Within optB88-vdW on rev-vdW-DF2 geometries, an ordered monolayer of the alcohol C8H18O (R-OH → RO* + H*, R = octyl, H* on a surface anion) on bare hex-La2O3(0001) (3.74 molecules per square nanometre, with 2 in the computational cell) (remark: this kind of calculation missed its lab check; such changes were mostly too negative; includes a rearrangement of the surface) is found to have a work function shift ΔΦ on coating (vacuum-level step, excluding band bending) of -1.31 eV.
Within LDA on r²SCAN+rVV10 geometries, the 6-cation-layer unsupported (101) slab of anatase TiO2 (space group I41/amd) (bare 2×1 supercell of 39 Å² with 2 Nd substituting for Ti and 1 O vacancy, dopants in cation layer 2 from the surface) (remark: not checked against measurements; includes a move of the O vacancy to the surface) is found to have a solution energy (taking up hexagonal Nd2O3 and giving off rutile TiO2) of 0.733 eV per Nd and a change in vacuum-level offset upon doping (face nearer the dopants minus far face) of -0.23 eV.
Within optB88-vdW//rev-vdW-DF2, the reaction MoH2(EtCp)2* → MoH2(cyclo[C(CHCH3)CHCHCHCH])(EtCp)* + H* on Mo(110) precovered with 9.1 NH per nm² (1.75 nm² cell) (remark: the same calculation in rev-vdW-DF2 missed its lab check on clean surfaces' barriers; the layer has a lower arrangement that the search missed; the layer rearranges into a higher form than its reference, and a lower one may exist) is found to have a transition-state energy referenced to the vapor-phase reactant of -1.69 eV and a coverage-induced shift of the transition-state energy from its clean-surface value, both relative to the gas phase of 2.55 eV.
gaseous CuHCp(OH) was studied in ωB97X-D3(BJ), where its μ_tot equals 2.77 D.
The reaction Al-O + HF → Al-F + H-O of one molecule with one Al-O bond in amorphous-phase MgAl2O4 (after reaction, typical Al–O bond of 1.73 Å (attacked Al: 4 O, leaving O: 2 Al, 2 Mg at 118°, 127°, 130° to the bond)) was studied in r²SCAN+rVV10 (remark: a learned potential made the glass; other bonds change too; the molecule falls apart with no barrier; the attacked bond doesn't fully break), where its internuclear distance r between the attacked aluminum and the leaving oxygen equals 1.82 angstrom, its Al–F distance (attacked atom to the molecule's F) equals 1.82 angstrom, its internuclear distance r from the transferred H to the F of the attacking molecule equals 3.05 angstrom and its interatomic distance between the departing O and the migrating H equals 0.99 angstrom.
Cl adatom on CsCl-type RuSi(110) with a mixed Ru/Si termination and a preadsorbed F coverage of 12.3 nm⁻² (A = 0.97 nm²) was studied in optB88-vdW//rev-vdW-DF2 (remark: the same calculation in rev-vdW-DF2 missed its lab check on clean surfaces; the surface itself rearranges; the layer rearranges into a lower form than its reference; the layer has a lower arrangement that the search missed; may include a further rebuilding of the surface), where its ΔE_ads (negative for stable adsorption) equals -2.81 eV.
The etch step *In + *PH2 + HF(g) → *In-F + PH3(g) (HF turning PH2 into PH3; once the site has reacted with 2 HF) on bare InP(110) slab (in-plane cell area of 1.47 nm²) was studied in rev-vdW-DF2//r²SCAN+rVV10 (remark: not checked against measurements; a better way to the gas may need less; a higher saddle may lie on the way; the saddle covers only a later part of the step), where its overall energy barrier (largest increase from any state to a subsequent one, including desorption) equals 1.06 eV.
Within transition-state theory with Eckart tunneling on r²SCAN-D4//ωB97X-D3(BJ), the gas-phase EtCp protonolysis (EtCp)Rh(CO)2 + PH3 → Rh(PH2)(CO)2 + EtCpH (EtCpH: 1-ethylcyclopentadiene) (remark: the same calculation in ωB97M-V missed its lab check on rates) is found to have a log10 of the bimolecular rate constant in cm³/(molecule·s) at 100 °C (high-pressure limit) of -26.4, a log10 of the bimolecular rate constant in cm³/(molecule·s) at 200 °C (high-pressure limit) of -22.4, a log10 of the bimolecular rate constant in cm³/(molecule·s) at 300 °C (high-pressure limit) of -20.4 and a log10 of the bimolecular rate constant in cm³/(molecule·s) at 400 °C (high-pressure limit) of -19.3.
Within HSE06 on r²SCAN geometries, a single interstitial Ir atom in a-Al2SiO5 (midgap Fermi level) (remark: not checked against measurements; a learned potential made the glass) is found to have a preferred charge state of 1 e.
Within harmonic transition-state theory on rev-vdW-DF2, Si3H8* → SiH3SiH2SiH2* + H* on Si-terminated PtSi(011) (b < a < c) with 15.8 Si nm⁻² preadsorbed (A = 1.58 nm²) (remark: this method missed its lab check on clean surfaces' barriers; the search may have missed a lower arrangement of the layer) is found to have a log₁₀ of the forward rate constant kf (s⁻¹) at 200 °C of 4.5, a log₁₀ of the forward rate constant kf (s⁻¹) at 300 °C of 5.7, a log₁₀ of the forward rate constant kf (s⁻¹) at 400 °C of 6.6 and a log10 of the reactive sticking coefficient at 300 °C of -6.1.
An O atom (bonded to 2 In and 1 Ga; 1.82 Å from the defect) at interstitial H (charge -1; as a hydroxyl; nearest metals Ga at 2.4 Å, Ga at 2.4 Å, Ga at 2.5 Å, In at 2.6 Å and Ga at 3.1 Å) in amorphous In-Ga mixed oxide with a molar In-to-Ga ratio of 1:2 was studied in r2SCAN (remark: not checked against measurements; a learned potential made the glass; metals trap two of the electrons, and in HSE06 such forms are almost never as stable as charge +1; includes a lasting rearrangement of the glass; without the cell's charged background, about 0.2 eV higher per unit of positive charge; with the core hole its sign may differ), where its ΔEB(O 1s, initial state) with respect to the pristine-film O average equals -0.25 eV and its initial-state O 1s core-level binding energy shift relative to the same atom in the defect-free structure equals 0.26 eV.
an isolated slab with 6 metal-atom layers built from bulk ferroelectric Pca21 Hf0.5Zr0.5O2 in the (001) orientation (polar axis c, Hf and Zr in alternate planes, 1×2 cell, with 2 × (OH⁻ added on the positive face and H⁺ added on the negative face), doped with 1 La for Hf and 1 F for O per 53 Å² cell, dopants in the outermost cation layer at the polarization's positive face) was studied in PBEsol on r²SCAN+rVV10 geometries (remark: not checked against measurements), where its La substitution energy, hexagonal La2O3 and HF consumed and monoclinic HfO2 and H2O produced equals -2.133 eV per La.
Within PBEsol on HSE06 geometries, the Be–C complex (BeB–CB) in hexagonal BN (at the measured lattice, charge -1, spin 1/2, about Cs symmetry, nucleus: N with 1 C at 1.40 Å and 2 B at 1.44 to 1.46 Å, 1.4 Å from the atom with the most spin) is found to have a ¹⁴N isotropic hyperfine coupling constant of -5.39 MHz, a dipolar hyperfine coupling T of ¹⁴N (A∥ = A_iso + 2T) of 0.60 MHz, a ¹⁴N nuclear quadrupole coupling constant of 1.81 MHz and a local spin population from Voronoi analysis of 0.021 electrons.
Within r²SCAN with semicore states, an O atom (bonded to 2 In and 2 Ga at 1.90 to 2.32 Å) in amorphous In-Ga oxide (In:Ga = 1:5) (defect-free, quenched sample 4) (remark: such values missed their lab check; a learned potential made the glass) is found to have a ¹⁷O C_Q of 2.23 MHz.
NNb in Fm-3m (shear plane (110), shear direction [1-10], isotropic tension held at 2 GPa, remaining stresses relaxed, with the hydrostatically expanded crystal as the stress and strain reference) was studied in RPBE (remark: not checked against measurements; in r2SCAN the structure is unstable, or nearly so, even before it's strained; earlier instabilities weren't tested), where its theoretical shear strength at the first true-stress peak equals 20.6 GPa and its engineering shear strain at peak shear stress equals 17.5 %.
Antisite disorder in MoSi2 in I4/mmm (Bragg–Williams S = 0.50 (1 perfect order, 0 complete disorder), ferromagnetic initial moments, no thermal vibrations, orientationally averaged, spin-up and spin-down channels conducting in parallel) was studied in PBEsol + Kubo-Greenwood (remark: not checked against measurements; the true value may be far higher, owing to localization; the host has few or slow carriers, so it may be off severalfold; run without spin, though such a defect may be magnetic; the lattice partly rebuilt itself on relaxing; a cell changed shape, which a film might not allow; relaxed without spin), where its ρ_res equals 283 μΩ·cm.